## monoclinic PtFePdNi [P2/m]
DFT-PBEsol results
lowest zone-center optical phonon frequency (negative if imaginary): 74.11 cm^-1

## tetragonal CdGe4Se5 [I4/mmm]
DFT-r2SCAN results
lowest zone-center optical phonon frequency (negative if imaginary): -111.5 cm^-1

## BaHSI [P63mc]
SevenNet-0 (machine-learned potential) results
lowest zone-center optical phonon frequency (negative if imaginary): 15.38 cm^-1

## monoclinic Ag2CaSiSSe3 [Cm]
MACE-MPA-0 (machine-learned potential) results
lowest zone-center optical phonon frequency (negative if imaginary): 29.45 cm^-1

## URhSi5 [P4/mmm]
PET-OMat-S (machine-learned potential) results
lowest zone-center optical phonon frequency (negative if imaginary): -70.74 cm^-1

## C10H10Br2N2 [P-1], at 4 GPa
r2SCAN+D3(BJ) results
remark: doubtful: the cell isn't fully relaxed
lowest zone-center optical phonon frequency (negative if imaginary): -41.31 cm^-1

## VWIn [P3m1]
MACE-MPA-0 (machine-learned potential) results
lowest zone-center optical phonon frequency (negative if imaginary): 98.87 cm^-1

## orthorhombic C6H3I3 [P212121], at p = 4.5 GPa
PET-MAD-S 1.6+D3(BJ) (machine-learned potential) results
lowest zone-center optical phonon frequency (negative if imaginary): 36.77 cm^-1

## monoclinic C6N6O3 [P21/c], at p = 2 GPa
rVV10 results
lowest zone-center optical phonon frequency (negative if imaginary): 27.90 cm^-1

## tetragonal Nb5Cu [P4/mmm]
SevenNet-l3i5 (machine-learned potential) results
lowest zone-center optical phonon frequency (negative if imaginary): 70.47 cm^-1

## trigonal Hf4TiS5Se5 [P3m1]
SevenNet-0+D3(BJ) (machine-learned potential) results
lowest zone-center optical phonon frequency (negative if imaginary): 14.56 cm^-1

## tetragonal BaSrAu2S2H2 [P4mm]
PET-MAD-S 1.6 (machine-learned potential) results
lowest zone-center optical phonon frequency (negative if imaginary): -83.82 cm^-1

## BaMgZnBi2 [Cmc21]
MACE-MPA-0 (machine-learned potential) results
lowest zone-center optical phonon frequency (negative if imaginary): 31.36 cm^-1

## Mg5Ni6Al [Immm]
EAM (force field) results
lowest zone-center optical phonon frequency (negative if imaginary): -81.11 cm^-1

## tetragonal Hf6CuAuAl4 [I4/mmm]
DFT-PBEsol results
lowest zone-center optical phonon frequency (negative if imaginary): 71.86 cm^-1

## monoclinic Ni4InGa5 [Cm]
PET-OMat-S (machine-learned potential) results
lowest zone-center optical phonon frequency (negative if imaginary): 75.37 cm^-1

## Sc3SnO2 [P63/mmc]
DFT-PBEsol results
lowest zone-center optical phonon frequency (negative if imaginary): 56.13 cm^-1

## orthorhombic AgAu3In4O8 [Imm2]
MACE-MPA-0 (machine-learned potential) results
lowest zone-center optical phonon frequency (negative if imaginary): 41.28 cm^-1

## monoclinic C16H8Br2N2O2 [P21/c]
MACE-MPA-0+D3(BJ) (machine-learned potential) results
lowest zone-center optical phonon frequency (negative if imaginary): 39.20 cm^-1

## tetragonal Co4PtPd2Ni3 [P4mm]
DFT-PBEsol results
lowest zone-center optical phonon frequency (negative if imaginary): 57.65 cm^-1

## UBi2 [Pnma]
MACE-MPA-0 (machine-learned potential) results
lowest zone-center optical phonon frequency (negative if imaginary): 36.02 cm^-1

## rhombohedral WTa2Co [R-3m]
PET-OMat-S (machine-learned potential) results
lowest zone-center optical phonon frequency (negative if imaginary): -54.04 cm^-1

## tetragonal TlRbLi2Te2 [P4mm]
DFT-r2SCAN results
lowest zone-center optical phonon frequency (negative if imaginary): 31.46 cm^-1

## tetragonal W2CoPt9 [P4/mmm]
PET-OMat-S (machine-learned potential) results
lowest zone-center optical phonon frequency (negative if imaginary): 57.72 cm^-1

## Ir7Pd2 [P-62m]
DFT-PBEsol results
lowest zone-center optical phonon frequency (negative if imaginary): 82.40 cm^-1

## tetragonal CuAl3P2Te2 [P-4m2]
PBEsol+U+SOC results
lowest zone-center optical phonon frequency (negative if imaginary): 50.38 cm^-1

## tetragonal Mn4NbGa3 [I4/mmm]
PET-OMat-S (machine-learned potential) results
lowest zone-center optical phonon frequency (negative if imaginary): 113.1 cm^-1

## rhombohedral Cd2Zn5Se7 [R3m]
Stillinger-Weber (force field) results
lowest zone-center optical phonon frequency (negative if imaginary): 27.81 cm^-1

## hexagonal Ag12Al5In [P-62m]
MACE-MPA-0 (machine-learned potential) results
lowest zone-center optical phonon frequency (negative if imaginary): 52.39 cm^-1

## rhombohedral HfZr7C4O [R3m]
MACE-MPA-0 (machine-learned potential) results
lowest zone-center optical phonon frequency (negative if imaginary): 116.7 cm^-1

## monoclinic In2SnBr4 [C2/m]
PET-OMat-S (machine-learned potential) results
lowest zone-center optical phonon frequency (negative if imaginary): 18.80 cm^-1

## InAl2 [I4/mmm]
DFT-PBEsol results
lowest zone-center optical phonon frequency (negative if imaginary): 39.63 cm^-1